Calculated properties

| formula | case | theory | remark | result |
|---|---|---|---|---|
| hexagonal boron nitride | lithium dopant on a boron site (LiB) | HSE06 | - | distance between Li and its nearest neighbor N in the +1 charge state 1.95 Å; Li displacement from the ideal lattice site, charge state +1 1.28 Å |
| the reaction 5 Al(CH3CH(CH2)CH3)3(g) + Ti(N(CH3)2)2Cl2(g) → Al3Ti(s) + 2 AlCl(g) + 15 CH3C(CH2)CH3(g) + 2 CH3NCH2(g) + 17/2 H2(g) | - | ωB97M(2) with measured sublimation enthalpies and rev-vdW-DF2's formation energy of the solid | the same calculation in ωB97M-V missed its lab check | enthalpy of reaction at 298 K 14.90 eV |
| LaF3 surface with (0001) orientation | ligand transfer F* + SiBr(CH3)3 → Br* + SiF(CH3)3, which hands Br to a top La atom (originally bonded to 9 F), 1.33 nm² cell | transition-state theory on HSE06-D3(BJ)//r2SCAN+rVV10 | r2SCAN+rVV10 missed its lab check on barriers | log10 r (r in s⁻¹ per free site) from the gas phase at 1 Torr, 150 °C -1.2; log10 r (r in s⁻¹ per free site) from the gas phase at 1 Torr, 250 °C -1.0; log10 r (r in s⁻¹ per free site) from the gas phase at 1 Torr, 350 °C -0.9; base-10 logarithm of the forward rate constant in s⁻¹ at 150 °C, with the adsorbed state as the initial state 2.5; base-10 logarithm of the forward rate constant in s⁻¹ at 250 °C, with the adsorbed state as the initial state 4.2; base-10 logarithm of the forward rate constant in s⁻¹ at 350 °C, with the adsorbed state as the initial state 5.3 |
| AlH2(Cp)* → AlH2* + (Cp)* on Al/Ru-terminated RuAl(110) | - | rev-vdW-DF2 | this method puts whole depositions too far uphill; an adsorbate's ring lies on the surface, and has nearly left its metal | ΔEr (each adsorbed species calculated separately) 0.14 eV |
| β-silicon carbide | lead dopant on a silicon site (PbSi), neutral | HSE06 (partly with r2SCAN force constants) + T-matrix | not checked against measurements; from a small supercell, whose images affect the defect strongly | lowest-lying phonon scattering resonance frequency, phase-shift derived, sharp or broad 3.4 THz |
| aqueous cleavage of the Si-O bond of Si(OH)2-O in the ring Si(OH)2O(SiH2O)2 (a cluster model of strained SiO2) by F⁻ with NH4⁺ | 3 further explicit waters, etchant at 1 mol/L, its parts already together, associative path | ωB97M-V/SMD//B3LYP-D4 | this method missed its lab check | ΔE‡_elec(gas) contribution to ΔG‡ (25 °C) -71.5 kJ/mol; continuum solvation contribution to ΔG‡ at 25 °C 49.7 kJ/mol; zero-point energy contribution to the Gibbs free energy of activation at 25 °C 11.8 kJ/mol; ΔH_therm contribution to ΔG‡(25 °C) -1.9 kJ/mol; −TΔS‡ at 25 °C 58.4 kJ/mol |
| hydroxylated α-Al2O3(0001) surface with 15.3 bridging OH groups per nm² | C atom (in a molecule with no bond to the surface; bonded to N and 3 C; one of 2 alike) of intact adsorbed Mo(NtBu)2(NMe2)2, coverage 0.73 per nm² | HSE06 ΔSCF on r2SCAN+rVV10 geometries | its lab check passed, but had no case like this | EB(C 1s) (adsorbate-free surface E_vac = 0, calibrated to one experimental line) 290.46 eV |
| complexation equilibrium [Mg(H2O)6]²⁺ + Br⁻ ⇌ [MgBr(H2O)5]⁺ + H2O in water | - | ωB97M-V/SMD//B3LYP-D4 with 12 explicit outer waters | this method missed its lab check; the method's mean absolute error on like measurements is 2.5 log units | base-10 logarithm of the binding constant K at 25 °C -2.6; standard reaction free energy ΔG° at 25 °C 15.0 kJ/mol |